DFT results

[r2SCAN meta-GGA] MgHgTe2 (I-42d): magnetic moment = 0.0 μB/atom
[r2SCAN+rVV10] Bi2SeS2 (R-3m): magnetic moment = 0.0 μB/atom
[MS2] RbHgSb (P63/mmc): magnetic moment = 0.0 μB/atom
[r2SCAN meta-GGA] Ce3OsSi (Fmmm) (remark: the magnetic order is undecided): magnetic moment = 0.5 μB/atom
[r2SCAN meta-GGA] NaMgRhH6 (P-31c): magnetic moment = 0.0 μB/atom
[r2SCAN meta-GGA] TiGeF6 (Fm-3m): magnetic moment = 0.0 μB/atom
[r2SCAN meta-GGA] La4Zn2O (Pbam) (remark: the magnetic order is undecided): magnetic moment = 0.0 μB/atom
[r2SCAN meta-GGA] TiSnO4 (P-42_1m): magnetic moment = 0.0 μB/atom
[r2SCAN+rVV10] ScInSe2 (R-3m): magnetic moment = 0.0 μB/atom
[r2SCAN+rVV10] NiBi3 (Pnma): magnetic moment = 0.0 μB/atom
[r2SCAN meta-GGA] Sc4Ru7Ge6 (Im-3m): magnetic moment = 0.0 μB/atom
[r2SCAN meta-GGA] CaMg2Bi2 (P-3m1): magnetic moment = 0.0 μB/atom